Simulation summary

Within PET-OMat-S (machine-learned potential), TiMn4Mo5 in No. 123 is found to have a shear modulus (Hill average) of 61.99 GPa, a Young's modulus (Hill average) of 167.7 GPa, an elastic constant C11 of 253.0 GPa, an elastic constant C12 of 164.5 GPa, an elastic constant C13 of 153.3 GPa and an elastic constant C33 of 256.1 GPa.